Computed values

Task: estimate the r2SCAN+rVV10 result for Al_3/α-Al<sub>2</sub>O<sub>3</sub>(0001) (clean surface) (prior to any reaction with the substrate) (remark: this method missed its lab check; the flat form isn't level).
Answer: energy of the heaped or upright form less the flat-lying form -0.59 eV

Q: What does PBEsol give for Ir_3 on single-layer MoS<sub>2</sub> (prior to any reaction with the substrate) (remark: the same calculation in r2SCAN+rVV10 missed its lab check; rests on an intact structure that is metastable against reacting with the surface)?
A: The energy of the heaped or upright form less the flat-lying form is 0.11 eV.

Q: What does rev-vdW-DF2 give for Sn_3 on the (101) face of α-cristobalite SiO<sub>2</sub>, single silanol number 4.9 OH/nm² (prior to any reaction with the substrate) (remark: the same calculation in r2SCAN+rVV10 missed its lab check; may include a change of the surface itself; the flat form isn't level)?
A: The energy of the heaped or upright form less the flat-lying form is 0.07 eV.

Q: What does RPBE give for Ru_4 cluster on the bare (0001) surface of θ-TaN with Ta as the outermost layer (prior to any reaction with the substrate) (remark: the same calculation in r2SCAN+rVV10 missed its lab check; a larger cell may hold a lower, longer shape)?
A: The energy of the heaped or upright form less the flat-lying form is 3.09 eV.

Q: What does PBEsol give for Au4 cluster on Rh(111) (prior to any reaction with the substrate) (remark: the same calculation in r2SCAN+rVV10 missed its lab check; a larger cell may hold a lower, longer shape)?
A: The energy of the heaped or upright form less the flat-lying form is 0.59 eV.

Task: estimate the PBEsol result for a 3-atom Au cluster on bare β-Si<sub>3</sub>N<sub>4</sub>(0001) (prior to any reaction with the substrate) (remark: the same calculation in r2SCAN+rVV10 missed its lab check; the surface is metastable, as it has a lower form; the flat form isn't level).
Answer: energy of the heaped or upright form less the flat-lying form 0.80 eV

Task: estimate the r2SCAN+rVV10 result for a 4-atom Ti cluster on bare TiN(111), ending in Ti (unreacted with the surface) (remark: this method missed its lab check; the slab's magnetism may be an artefact).
Answer: energy of the heaped or upright form less the flat-lying form 2.27 eV

Q: What does rev-vdW-DF2 give for a 5-atom Al cluster on Si(111), with one CH3 on each top Si atom (unreacted with the surface) (remark: the same calculation in r2SCAN+rVV10 missed its lab check; may include a change of the surface itself)?
A: The energy of the heaped or upright form less the flat-lying form is -0.03 eV.

Task: estimate the PBEsol result for a 4-atom Cu cluster on bare WC(0001), ending in W (unreacted with the surface) (remark: the same calculation in r2SCAN+rVV10 missed its lab check).
Answer: energy of the heaped or upright form less the flat-lying form 1.02 eV

Q: What does RPBE give for Mg6 cluster on W(110) (prior to any reaction with the substrate) (remark: the same calculation in r2SCAN+rVV10 missed its lab check; a larger cell may hold a lower, longer shape)?
A: The energy of the heaped or upright form less the flat-lying form is 1.25 eV.

Task: estimate the PBEsol result for Al_5 on graphene (prior to any reaction with the substrate) (remark: the same calculation in r2SCAN+rVV10 missed its lab check; a larger cell may hold a lower, longer shape).
Answer: energy of the heaped or upright form less the flat-lying form -0.30 eV

Q: What does r2SCAN+rVV10 give for Co_4 on single-layer WS<sub>2</sub> (prior to any reaction with the substrate) (remark: this method missed its lab check)?
A: The energy of the heaped or upright form less the flat-lying form is -0.70 eV.

Q: What does r2SCAN+rVV10 give for Ir3 cluster on Cu(111) (prior to any reaction with the substrate) (remark: this method missed its lab check)?
A: The energy of the heaped or upright form less the flat-lying form is 1.71 eV.

Q: What does rev-vdW-DF2 give for a 5-atom Au cluster on bare GaN(10-10) (unreacted with the surface) (remark: the same calculation in r2SCAN+rVV10 missed its lab check; a larger cell may hold a lower, longer shape; the flat form isn't level)?
A: The energy of the heaped or upright form less the flat-lying form is -0.39 eV.

Q: What does r2SCAN+rVV10 give for the Cu_5 cluster on the clean wurtzite ZnO(10-10) surface (prior to any reaction with the substrate) (remark: this method missed its lab check)?
A: The energy of the heaped or upright form less the flat-lying form is 0.42 eV.

Task: estimate the rev-vdW-DF2 result for Mg_5 on single-layer WSe<sub>2</sub> (prior to any reaction with the substrate) (remark: the same calculation in r2SCAN+rVV10 missed its lab check).
Answer: energy of the heaped or upright form less the flat-lying form 0.27 eV

Q: What does RPBE give for 4-atom titanium cluster on the (0001) surface of titanium (prior to any reaction with the substrate) (remark: the same calculation in r2SCAN+rVV10 missed its lab check; the slab's magnetism may be an artefact)?
A: The energy of the heaped or upright form less the flat-lying form is 1.92 eV.

Q: What does rev-vdW-DF2 give for In_6 supported on single-layer h-BN (prior to any reaction with the substrate) (remark: the same calculation in r2SCAN+rVV10 missed its lab check)?
A: The energy of the heaped or upright form less the flat-lying form is -0.14 eV.

Task: estimate the RPBE result for a 3-atom Au cluster on Ru(0001), with a full layer of H in fcc hollows (prior to any reaction with the substrate) (remark: the same calculation in r2SCAN+rVV10 missed its lab check).
Answer: energy of the heaped or upright form less the flat-lying form -0.52 eV

Task: estimate the PBEsol result for a 5-atom tantalum nucleus on the clean TiC(100) surface (prior to any reaction with the substrate) (remark: the same calculation in r2SCAN+rVV10 missed its lab check; rests on an intact structure that is metastable against reacting with the surface).
Answer: energy of the heaped or upright form less the flat-lying form 0.32 eV

Q: What does RPBE give for Rh4 cluster on Ag(111) (prior to any reaction with the substrate) (remark: the same calculation in r2SCAN+rVV10 missed its lab check; its magnetic state differs between methods)?
A: The energy of the heaped or upright form less the flat-lying form is 0.71 eV.

Task: estimate the RPBE result for 6-atom Mo cluster on the unpassivated (001) surface of β-Mo<sub>2</sub>N-type tetragonal W<sub>2</sub>N (prior to any reaction with the substrate) (remark: the same calculation in r2SCAN+rVV10 missed its lab check; rests on an intact structure that is metastable against reacting with the surface; the surface is metastable, as it has a lower form).
Answer: energy of the heaped or upright form less the flat-lying form -0.14 eV